Calculated properties

amorphous HfO2 with 6.7 OH/nm², reaction [C6H4FN]H* + Hf(NMe2)4 → [C6H4FN]Hf(NMe2)3* + HNMe2 (Hf(NMe2)4 = tetrakis(dimethylamido)hafnium) at a full inhibitor layer of FC6H4NH2 (bound by FC6H4NH2 + OH* → C6H5NF* + H2O; 3.3 per nm²), less one molecule per cell,, 10 Pa gas pressure, 1.19 nm² cell
functional: transition-state theory on optB88-vdW//r2SCAN+rVV10
remark: not checked against measurements; one patch of a glass that a learned potential made; other bonds change too; with estimated vibrations
log10 of the net turnover frequency in s⁻¹ at 150 °C, neglecting competing reactions: -1.6
log10 of the net turnover frequency in s⁻¹ at 250 °C, neglecting competing reactions: -1.9
log10 of the net turnover frequency in s⁻¹ at 350 °C, neglecting competing reactions: -2.5

amorphous SiO2 with 4.1 OH/nm², reaction O-H* + Ru(acac)2(CO)2 → O-Ru(acac)(CO)2* + Hacac (Ru(acac)2(CO)2 = bis(acetylacetonato)dicarbonylruthenium) at a full inhibitor layer of bis(dimethylamino)dimethylsilane (bound by SiMe2(NMe2)2 + H* → SiC4H12N* + C2H7N; 2.1 per nm²), 10 Pa gas pressure, 1.45 nm² cell
functional: transition-state theory on rev-vdW-DF2//r2SCAN+rVV10
remark: not checked against measurements; one patch of a glass that a learned potential made; the slab has a lower form; with estimated vibrations
Ea,des of the gaseous product at 250 °C (Arrhenius): 0.85 eV
log10(k_des/s⁻¹) of the gaseous product at 250 °C: 10.7

clean Cu(111), reaction Ru(tmm)(CO)3 → Ru(tmm)(CO)2* + CO* (Ru(tmm)(CO)3 = tricarbonyl(trimethylenemethane)ruthenium) at a full inhibitor layer of pivalic acid (bound by tBuCOOH → C5H9O2* + ½ H2; 3.4 per nm²), less one molecule per cell,, 10 Pa gas pressure, 1.48 nm² cell
functional: transition-state theory on r2SCAN+rVV10
remark: not checked against measurements; an unconfirmed saddle; the inhibitors move aside, over an unknown barrier; the product can fall back, so it assumes a further step that takes 1 s; with estimated vibrations
log10 of the net turnover frequency in s⁻¹ at 150 °C, neglecting competing reactions: 1.5

clean W(110), (cyclopentadienyl)tris(dimethylamido)hafnium adsorbed on a full inhibitor layer of benzenethiol (bound by PhSH → C6H5S* + ½ H2; 2.0 per nm²), 1.48 nm² supercell
functional: optB88-vdW//r2SCAN+rVV10
remark: not checked against measurements
adsorption energy of the intact molecule, negative when bound: -1.04 eV

TiN(111), with a full layer of O in the places of the next N, and H on one O in three, carrying the product of O-H* + Mo(NMe2)4 → O-Mo(NMe2)3* + HNMe2, reaction Mo(NMe2)3* + H2 → MoH(NMe2)2* + HNMe2, 0.93 nm² cell, gas at 10 Pa
functional: transition-state theory on r2SCAN+rVV10
remark: not checked against measurements; the precursor's own reaction is doubtful
Arrhenius activation energy of the reaction from the adsorbed state at 250 °C: 1.70 eV
log10 A (s⁻¹), reaction from the adsorbed state, 250 °C: 11.1
base-10 logarithm of the unimolecular rate constant from the adsorbed state in s⁻¹ at 250 °C: -5.3
log kb (base 10, backward reaction, s⁻¹) at 250 °C: 7.2
decadic logarithm of the reaction probability per incident molecule at 250 °C: -18.2

bare Ru(0001), reaction Ru(tmm)(CO)3 → Ru(tmm)(CO)2* + CO* (Ru(tmm)(CO)3 = tricarbonyl(trimethylenemethane)ruthenium) at a full inhibitor layer of butyltrihydroxysilane (bound by Si(nBu)(OH)3 → SiC4H11O3* + ½ H2; 5.1 per nm²), 1.57 nm² cell
functional: rev-vdW-DF2//r2SCAN+rVV10
remark: not checked against measurements; a structure isn't fully relaxed; from a constrained structure, not a true saddle; the inhibitors move aside, over an unknown barrier
ΔETS (vs. separated reactants): 5.61 eV
ΔE‡ (from the adsorbed state): 5.94 eV
shift of the transition-state energy by the inhibitor, inhibited less uninhibited surface, each at its best site: 8.95 eV

amorphous Al2O3 with 7.2 F per nm², reaction Ru(tmm)(CO)3 → Ru(tmm)(CO)2* + CO (Ru(tmm)(CO)3 = tricarbonyl(trimethylenemethane)ruthenium) at a full inhibitor layer of aniline (bound by aniline → aniline*; 0.9 per nm²), 1.11 nm² cell
functional: rev-vdW-DF2//r2SCAN+rVV10
remark: not checked against measurements; one patch of a glass that a learned potential made; the slab has a lower form
reaction energy to the adsorbed products, relative to the separated reactants: 1.00 eV
reaction energy between isolated reactants and isolated products: 1.20 eV

model native oxide of Mo: a-MoO3, 4.1 OH nm⁻², reaction Mo(MeCp)(CO)2(NO) → Mo(CO)2(NO)* + MeCp* (Mo(MeCp)(CO)2(NO) = dicarbonyl(methylcyclopentadienyl)(nitrosyl)molybdenum), 1.46 nm² supercell
functional: optB88-vdW//r2SCAN+rVV10
remark: not checked against measurements; a structure isn't fully relaxed; one patch of a glass that a learned potential made; other bonds change too
reaction energy to the adsorbed products, relative to the separated reactants: -0.95 eV